First-principles data

gaseous Si(allyl)(OMe)3, name: (allyl)trimethoxysilane / ωB97X-D3(BJ) / smallest O-Si-allyl angle 94 degrees / largest O-Si-allyl angle 132 degrees